Simulation summary

- Zn2Cd3O5 in R-3m: DFT-LDA density of states within about 0.2 eV of the Fermi energy 0.016 states/eV per atom
- BiSb (bismuth antimonide) in Fm-3m: RPBE (remark: doubtful) density of states within about 0.2 eV of the Fermi energy 0.229 states/eV per atom
- NiRh2 in P-3m1: r²SCAN density of states within about 0.2 eV of the Fermi energy 1.334 states/eV per atom, average Fermi velocity 3.925 10⁵ m/s, DOS spin polarization near E_F -6.58 %, maximum local spin moment 0.887 μ_B
- MoTiS2Se2 in P3m1: r²SCAN+rVV10 (remark: doubtful) density of states within about 0.2 eV of the Fermi energy 0.180 states/eV per atom
- In3N2Sb in I-4m2: DFT-LDA density of states within about 0.2 eV of the Fermi energy 0.282 states/eV per atom
- Fe3Mn in Cmmm: GGA-PBE density of states within about 0.2 eV of the Fermi energy 1.652 states/eV per atom, average Fermi velocity 2.960 10⁵ m/s
- Cu4Pt in R-3m: DFT-LDA density of states within about 0.2 eV of the Fermi energy 0.339 states/eV per atom
- CrSe2 (chromium diselenide), isolated sheet: r²SCAN density of states within about 0.2 eV of the Fermi energy 0.598 states/eV per atom, DOS spin polarization near E_F 72.21 %, maximum local spin moment 2.620 μ_B
- Hg2H in P-3m1: GGA-PBEsol density of states within about 0.2 eV of the Fermi energy 0.238 states/eV per atom, average Fermi velocity 11.16 10⁵ m/s
- MgTaO3 in Pm-3m: vdW-DF density of states within about 0.2 eV of the Fermi energy 0.317 states/eV per atom, G_H 39.85 GPa, Hill Young's modulus E_H 111.5 GPa, elastic stiffness constant C11 354.9 GPa, elastic stiffness constant C12 98.05 GPa, elastic stiffness constant C44 13.11 GPa
- PbGe2C in P3m1: DFT-LDA density of states within about 0.2 eV of the Fermi energy 0.459 states/eV per atom, average Fermi velocity 7.217 10⁵ m/s
- MoGeSi in Cmcm, -2% biaxial strain in the (010) plane: GGA-PBEsol density of states within about 0.2 eV of the Fermi energy 0.159 states/eV per atom
- FePd (iron palladium) in Pm-3m: GGA-PBE (remark: not the ground state) density of states within about 0.2 eV of the Fermi energy 1.415 states/eV per atom, average Fermi velocity 2.769 10⁵ m/s, DOS spin polarization near E_F -84.65 %, elastic stiffness constant C11 118.7 GPa, elastic stiffness constant C12 176.6 GPa, elastic stiffness constant C44 65.37 GPa
- AgPtCoRu in Pmmm: LDA (VWN) density of states within about 0.2 eV of the Fermi energy 1.624 states/eV per atom, average Fermi velocity 2.503 10⁵ m/s, DOS spin polarization near E_F -19.65 %, maximum local spin moment 1.549 μ_B
- MoGeNi in I4mm: optB86b-vdW density of states within about 0.2 eV of the Fermi energy 0.641 states/eV per atom, average Fermi velocity 2.579 10⁵ m/s
- PtSnTe4 in P2/m, +1.2% uniaxial strain along [010]: LAK density of states within about 0.2 eV of the Fermi energy 0.312 states/eV per atom
- B2 MnNi, at 15 GPa: GGA-PBEsol density of states within about 0.2 eV of the Fermi energy 0.844 states/eV per atom, average Fermi velocity 3.387 10⁵ m/s, DOS spin polarization near E_F -53.16 %, maximum local spin moment 3.328 μ_B, orientationally averaged unscreened plasma frequency 5.843 eV, intraband plasma energy for polarisation parallel to the basal plane 5.837 eV
- FeNi3 in R-3m: GGA-PBEsol density of states within about 0.2 eV of the Fermi energy 1.181 states/eV per atom, average Fermi velocity 2.781 10⁵ m/s, DOS spin polarization near E_F -68.09 %, maximum local spin moment 2.480 μ_B [expt.: FeNi3 (Pm-3m): ordered moment 3 μB (for Fe, ordered alloy, approximate value, neutron scattering)]
- SnMgNi4 in P-6m2, at 10 GPa: revPBE density of states within about 0.2 eV of the Fermi energy 0.675 states/eV per atom
- Pt4GeSi3 in Pm: r²SCAN density of states within about 0.2 eV of the Fermi energy 0.215 states/eV per atom
- Ni2InSb in Pmm2, at 4 GPa: optB88-vdW density of states within about 0.2 eV of the Fermi energy 0.395 states/eV per atom, average Fermi velocity 5.371 10⁵ m/s
- Al2AgCo in P4/mmm, -2.4% biaxial strain in the (001) plane: DFT-LDA density of states within about 0.2 eV of the Fermi energy 0.540 states/eV per atom, maximum local spin moment 0.000 μ_B, strain energy per atom 6.294 meV per atom, avg. in-plane stress (+ = tension) -3.563 GPa
- Sn2In2Cu in C2/c, -4.5% uniaxial strain along [010], other dimensions held: GGA-PBE (remark: doubtful: the k-mesh, or the interpolation on it, may be too coarse) density of states within about 0.2 eV of the Fermi energy 0.424 states/eV per atom
- Pt (platinum) in Fm-3m, at 16 GPa: r²SCAN density of states within about 0.2 eV of the Fermi energy 1.632 states/eV per atom, average Fermi velocity 4.596 10⁵ m/s, melting temperature 2369 K [expt.: Pt (cubic, Fm-3m) at ambient pressure: melting point 2045 K]